{"compound": "HgIn2SnP4", "space_group": "No. 82", "method": "DFT-PBEsol", "modulus of elasticity in shear [GPa]": 31, "Young's modulus E [GPa]": 81}
{"compound": "Na17Li3H2(CH3)2(CN2)8", "space_group": "P1", "method": "r2SCAN+rVV10", "modulus of elasticity in shear [GPa]": 22, "Young's modulus E [GPa]": 54}
{"compound": "Ba2In2Te3", "space_group": "No. 166", "method": "r2SCAN+rVV10", "modulus of elasticity in shear [GPa]": 18, "Young's modulus E [GPa]": 44}
{"compound": "Ca3AlN3", "space_group": "No. 14", "method": "r2SCAN+rVV10", "modulus of elasticity in shear [GPa]": 54, "Young's modulus E [GPa]": 139}
{"compound": "WSeS", "space_group": "Pnnm", "method": "r2SCAN+rVV10", "modulus of elasticity in shear [GPa]": 39, "Young's modulus E [GPa]": 96}
{"compound": "Ca2PaB6C6", "space_group": "No. 55", "method": "DFT-PBEsol", "modulus of elasticity in shear [GPa]": 120, "Young's modulus E [GPa]": 291}
{"compound": "Ni3Zn2Si", "space_group": "No. 123", "method": "DFT (r2SCAN)", "modulus of elasticity in shear [GPa]": 55, "Young's modulus E [GPa]": 149}
{"compound": "W2ReSi6", "space_group": "No. 12", "method": "DFT (r2SCAN)", "modulus of elasticity in shear [GPa]": 181, "Young's modulus E [GPa]": 432}
{"compound": "Ce2HfN3", "space_group": "No. 164", "method": "DFT (r2SCAN)", "modulus of elasticity in shear [GPa]": 114, "Young's modulus E [GPa]": 279}
{"compound": "CaLaNiTaO6", "space_group": "Pc", "method": "r2SCAN+U", "modulus of elasticity in shear [GPa]": 76, "Young's modulus E [GPa]": 198}
{"compound": "HfTa2C3", "space_group": "Immm", "method": "DFT (r2SCAN)", "modulus of elasticity in shear [GPa]": 225, "Young's modulus E [GPa]": 542}
{"compound": "LiRh3Cu4In8", "space_group": "Pm-3m", "method": "DFT (r2SCAN)", "modulus of elasticity in shear [GPa]": 29, "Young's modulus E [GPa]": 79}